First-principles data

Calculations on the Cl_{O} defect in Si40N40O20 glass (site-averaged) with DFT (r2SCAN) (remark: the same calculation in HSE06 failed its lab check in oxides; a learned potential made the glass) yield a donor level (+1/0) above E_v of 2.22 eV, an acceptor level (0/-1) above E_v of 2.10 eV and a transition level (+1/-1) above E_v of 2.16 eV. Calculations on 84.4HfO2–9.2Lu2O3–6.4Al2O3 glass (mol%) with r2SCAN+rVV10 (remark: a learned potential made the glass) yield a harmonic lattice specific heat C_V at 100 K of 0.120 J/g·K, a harmonic lattice specific heat C_V at 150 K of 0.177 J/g·K, a harmonic lattice specific heat C_V at 200 K of 0.222 J/g·K, a harmonic lattice specific heat C_V at 250 K of 0.257 J/g·K, a harmonic lattice specific heat C_V at 300 K of 0.282 J/g·K and a harmonic lattice specific heat C_V at 400 K of 0.315 J/g·K.